First-principles data

PBEsol + non-self-consistent spin-orbit coupling on rescaled r2SCAN geometries run on Ir in Fm-3m, No. 225, free-standing 0.77 nm thick (100) film, 4 atomic layers, with 6.7 F atoms/nm² adsorbed in an ordered layer on the top face, 300 K, current along [011] (remark: not checked against measurements) finished: ballistic conductance divided by width (Gb/W) = 12.7 G₀/nm, G_ballistic/A = 1.29 ×10¹⁵ S/m², conductance per unit cross section relative to bulk in the ballistic limit = 0.664, electrical conductivity normalized to the bulk value for the same constant relaxation time = 0.353, fraction of the adsorbate-free film's ballistic conductance along the same lattice direction = 0.690
RPBE on rescaled r2SCAN geometries run on Cu in Fm-3m, No. 225, free-standing 3.04 nm thick (100) film, 17 atomic layers, 300 K, current along [001] (remark: not checked against measurements) finished: ballistic conductance divided by width (Gb/W) = 40.8 G₀/nm, G_ballistic/A = 1.01 ×10¹⁵ S/m², conductance per unit cross section relative to bulk in the ballistic limit = 0.963, electrical conductivity normalized to the bulk value for the same constant relaxation time = 0.927
PBEsol + non-self-consistent spin-orbit coupling on rescaled r2SCAN geometries run on Mo in Im-3m, No. 229, free-standing 3 nm thick (111) film, 33 atomic layers, 300 K, current along [10-1] (remark: not checked against measurements) finished: ballistic conductance divided by width (Gb/W) = 19.4 G₀/nm, G_ballistic/A = 0.504 ×10¹⁵ S/m², conductance per unit cross section relative to bulk in the ballistic limit = 0.412, electrical conductivity normalized to the bulk value for the same constant relaxation time = 0.184
r²SCAN run on Rh in Fm-3m, No. 225, free-standing 1.1 nm thick (111) film, 5 atomic layers, with 8 O atoms/nm² adsorbed in an ordered layer on the top face, 300 K, current along [1-21] (remark: not checked against measurements; magnetic here, unlike the bulk, perhaps spuriously; functionals differ widely on its moments) finished: ballistic conductance divided by width (Gb/W) = 22.2 G₀/nm, G_ballistic/A = 1.57 ×10¹⁵ S/m², conductance per unit cross section relative to bulk in the ballistic limit = 0.680, electrical conductivity normalized to the bulk value for the same constant relaxation time = 0.503, majority-spin fraction of the ballistic conductance = 49 %, fraction of the adsorbate-free film's ballistic conductance along the same lattice direction = 0.904